Computed values

crystal	space group	theory	result
RbMgSbS3	P21/m	r2SCAN+rVV10	mean atoms-in-molecules (AIM) basin volume for Rb 28.0 Å3; mean atoms-in-molecules (AIM) basin volume for Mg 6.2 Å3; mean atoms-in-molecules (AIM) basin volume for Sb 23.3 Å3; mean atoms-in-molecules (AIM) basin volume for S 34.9 Å3
YPt2ZnGa	No. 119	r²SCAN	mean atoms-in-molecules (AIM) basin volume for Y 14.9 Å3; mean atoms-in-molecules (AIM) basin volume for Pt 24.8 Å3; mean atoms-in-molecules (AIM) basin volume for Zn 12.8 Å3; mean atoms-in-molecules (AIM) basin volume for Ga 13.9 Å3
Sc8CO4N3	No. 166	r²SCAN	mean atoms-in-molecules (AIM) basin volume for Sc 9.1 Å3; mean atoms-in-molecules (AIM) basin volume for C 15.4 Å3; mean atoms-in-molecules (AIM) basin volume for O 12.9 Å3; mean atoms-in-molecules (AIM) basin volume for N 13.9 Å3
Bi4Te2O9Br2	P4mm	r2SCAN+rVV10	mean atoms-in-molecules (AIM) basin volume for Bi 17.8 Å3; mean atoms-in-molecules (AIM) basin volume for Te 17.4 Å3; mean atoms-in-molecules (AIM) basin volume for Br 32.1 Å3; mean atoms-in-molecules (AIM) basin volume for O 12.5 Å3